GaMg₂PN₄ (space group Pmn2₁) by HSE06 hybrid DFT -> average volume per atom 10.9 Å^3/atom